Computed values

Calculations on NiAs-type CrTe with r2SCAN yield a minimum Cr–Te interatomic distance of 2.88 Å.
With r2SCAN, we obtain for the Cs2Li3GaO4 (0 1 0) surface (space group Ibam) (terminated by Li over Cs) a half the trace of the surface stress tensor (tensile positive) of 0.4 N/m.
Calculations on the (110) surface of rock-salt HfN (space group Fm-3m) (ending in HfN over HfN) with r2SCAN yield a surface energy γ of 2.82 J m⁻².
Calculations on the (1 0 0) surface of piemontite (Ca2MnAl2Si3O12(OH)) (terminated by Ca over O, O and O) with r2SCAN+U yield an empty surface state depth below EC of 1.22 eV and a half the trace of the surface stress tensor (tensile positive) of 2.8 N/m.